When orthorhombic LiInTiO₄ [Imma] is calculated with DFT-r2SCAN, the density is 4.68 g/cm³, the energy above competing phases is 95 meV/atom and the cohesive energy is 5.36 eV/atom.

We ran DFT-r2SCAN on hexagonal Mn₃Ru₃BAs₂ [P6̄2m] and found that its density is 8.76 g/cm³, its energy above competing phases is -30 meV/atom, its cohesive energy is 4.89 eV/atom and its states at Fermi level is 0.43 per eV per atom.

When rhombohedral BaZn₆Al₂ [R3̄m] is calculated with DFT-r2SCAN, the calculated band gap is 0.00 eV.

When MnFe2P [I-4] is calculated with DFT-PBE, the density is 7.26 g/cm³, the energy above competing phases is 62 meV/atom, the cohesive energy is 4.66 eV/atom and the states at Fermi level is 0.95 per eV per atom.